Calculated properties

r²SCAN run on Cd₃ZnSe₃Te [No. 8], at 4.5 GPa finished: calculated band gap = 1.08 eV
HSE run on CsIrS₂ [No. 160] finished: calculated band gap = 2.35 eV